DFT results

DFT-HSE06 gives Al_Si at the NiSi$_2$(001)/Si(001) interface (1.69×10¹⁴/cm²) (remark: an idealized interface; the same calculation in r2SCAN failed its lab check) a ΔΦ$_{Bn}$ (doped − undoped) of 0.06 eV.
DFT-r2SCAN predicts that a film of crystalline Ru$_3$Zr on a-ZrO$_2$, interfacial oxygen 2 nm⁻² (remark: a learned potential made the glass; this method failed its lab check) has a metal gate effective work function of 4.242 eV.
a dielectric-dependent hybrid with spin–orbit coupling gives Sr0.5Ca0.5SnO3/LaAl0.25In0.75O3 on LaAl0.25In0.75O3(001) a band offset VBM(Sr$_{0.5}$Ca$_{0.5}$SnO$_3$) − VBM(LaAl$_{0.25}$In$_{0.75}$O$_3$) of -0.856 eV, a theoretical bandgap of Sr$_{0.5}$Ca$_{0.5}$SnO$_3$ of 4.445 eV and a theoretical bandgap of LaAl$_{0.25}$In$_{0.75}$O$_3$ of 5.284 eV.
r2SCAN+rVV10 gives a P6$_3$/mmc BN(0001)/Pnma GeS(100) stack an interface separation energy of 0.35 J m-2, a minimum interfacial distance of 3.36 Å and an interfacial dipole energy of -0.28 eV.
r2SCAN+rVV10 with HSE06 band edges predicts that a Cmc2$_1$ BaMgF$_4$(010)/F$\bar{4}$3m SiGe(110) heterostructure has a band offset VBM(BaMgF$_4$) − VBM(SiGe) of -7.91 eV and a band offset CBM(BaMgF$_4$) − CBM(SiGe) of 0.55 eV.
HSE06 with spin–orbit coupling gives the ZnO/Mg$_x$Zn$_{1-x}$O (x = 0.25) heterojunction (substrate: GaN(0001)) (remark: this method failed a lab check: barrier for holes) a band offset VBM(ZnO) − VBM(Mg$_{0.25}$Zn$_{0.75}$O) of 0.225 eV.
dielectric-dependent PBE0 predicts that the interface between a-Y$_{0.8}$Ta$_{0.2}$O$_{1.03}$N$_{0.44}$ and 4H-SiC (remark: a learned potential made the glass) has a theoretical electronic band gap of the insulating layer of 4.228 eV.
r2SCAN+rVV10 with HSE06 band edges gives an Imma MgB$_7$(011)/F$\bar{4}$3m SiC(110) heterostructure a band offset VBM(MgB$_7$) − VBM(SiC) of 1.00 eV and a band offset CBM(MgB$_7$) − CBM(SiC) of 0.93 eV.
r2SCAN+rVV10 gives Fm-3m LaTe(100) on I-43d Bi4Ge3O12(100) a minimum interfacial distance of 2.31 Å and an interfacial dipole energy of -1.33 eV.
a dielectric-dependent hybrid with spin–orbit coupling gives the β-(Al$_x$Ga$_{1-x}$)$_2$O$_3$ (x = 0.25)/β-Al$_{0.25}$In$_{0.25}$Ga$_{1.5}$O$_3$ heterojunction (substrate: β-Al$_{0.5}$Ga$_{1.5}$O$_3$($\bar{2}$01)) a band offset CBM(β-Al$_{0.25}$In$_{0.25}$Ga$_{1.5}$O$_3$) − CBM(β-Al$_{0.5}$Ga$_{1.5}$O$_3$) of -0.296 eV, a theoretical bandgap of β-Al$_{0.5}$Ga$_{1.5}$O$_3$ of 5.554 eV and a theoretical bandgap of β-Al$_{0.25}$In$_{0.25}$Ga$_{1.5}$O$_3$ of 5.115 eV.
DFT-r2SCAN predicts that a film of crystalline Hf$_3$TiC$_4$ on a-Al$_2$O$_3$ (remark: a learned potential made the glass; this method failed its lab check) has a metal gate effective work function of 4.681 eV.
DFT-HSE06 predicts that the Si$_{0.5}$Ge$_{0.5}$/Si(001) heterojunction with Tl on an interfacial Ge or Si site (1.69×10¹⁴/cm²) (remark: the alloy is an ordered stand-in) has an interface segregation energy E$_{seg}$ with respect to bulk Si of -0.29 eV, a segregation energy from bulk Si$_{0.5}$Ge$_{0.5}$ of 0.06 eV and a partitioning energy (bulk Si$_{0.5}$Ge$_{0.5}$ minus bulk Si) of -0.35 eV.